Calculated properties

Task: estimate the DFT-PBEsol result for monoclinic MgZn3S2Se2 [Pm].
Answer: mean distance from Se to its 4 nearest neighbours 2.469 Å